Computed values

With DFT-r2SCAN, we obtain for In$_\text{Mo}$ (site 2 of 3) in Mo$_3$ZrTe$_8$ in #6 (1 out of 6) a density of states N(E) averaged over approximately E$_F$ ± 0.4 eV of 0.570 states/eV per atom.
With DFT-PBEsol, we obtain for a neutral Ga interstitial in MgSc2Ga2 in P4/mbm (30-atom cell) a density of states N(E) averaged over approximately E$_F$ ± 0.4 eV of 0.632 states/eV per atom.
With DFT-PBE, we obtain for inverse perovskite InSc$_3$N a density of states N(E) averaged over approximately E$_F$ ± 0.4 eV of 0.463 states/eV per atom.
With DFT-r2SCAN, we obtain for V$_\text{W}^{0}$ (site 1 of 2) in WN in #194 (supercell of 32 atoms) a density of states N(E) averaged over approximately E$_F$ ± 0.4 eV of 0.303 states/eV per atom.
With DFT-PBE, we obtain for GaInAlTe$_2$S$_2$ in #6 a density of states N(E) averaged over approximately E$_F$ ± 0.4 eV of 0.258 states/eV per atom.
With DFT-PBEsol, we obtain for V$_\text{C}^{0}$ (site 2 of 2) in Al$_2$Zr$_5$C$_3$ in #12 (supercell of 30 atoms) a density of states N(E) averaged over approximately E$_F$ ± 0.4 eV of 0.441 states/eV per atom.
Calculations on Sb$_\text{Nb}$ in Nb$_2$TaC$_3$ in #164 (1 out of 8) with DFT-r2SCAN yield a density of states N(E) averaged over approximately E$_F$ ± 0.4 eV of 0.293 states/eV per atom.
Calculations on Sb$_\text{Hf}$ (next to 6 Se) in HfSeTe in #187 (biaxial ε$_∥$ = -0.5% on (0001), 25% Sb) with DFT-r2SCAN yield a density of states N(E) averaged over approximately E$_F$ ± 0.4 eV of 0.404 states/eV per atom.
With DFT-PBEsol, we obtain for Cl substituting for O in OsO3 in Pm-3m (1 in 24) (remark: doubtful) a density of states N(E) averaged over approximately E$_F$ ± 0.4 eV of 0.444 states/eV per atom.
With DFT-PBEsol, we obtain for In$_\text{Cd}$ in CdSnMg$_2$Se$_4$ in #123 (1 out of 4) a density of states N(E) averaged over approximately E$_F$ ± 0.4 eV of 0.114 states/eV per atom.
Calculations on Ga4Al2N5P in P3m1 with DFT (LDA) yield a density of states N(E) averaged over approximately E$_F$ ± 0.4 eV of 0.060 states/eV per atom.
With rev-vdW-DF2, we obtain for Pt$_2$ZrSe$_6$ in #164 a density of states N(E) averaged over approximately E$_F$ ± 0.4 eV of 0.205 states/eV per atom.